Crystal  System  Functional  Remark  net Bader charge of the reacting O atom at the TS [e]  net Bader charge of the reacting H atom at the TS [e]  net Bader charge of the reacting Si atom at the TS [e]  net Bader charge of the reacting Cl atom at the TS [e]
dried amorphous SiO2 surface exposing strained Si sites (free OH density 1.4 nm⁻²)  reaction O-H* + SiHCl3 → O-SiHCl2* + HCl, surface cell area 1.45 nm²  r2SCAN+rVV10  one patch of a glass that a learned potential made; the slab has a lower form  -1.57  0.64  2.98  -0.71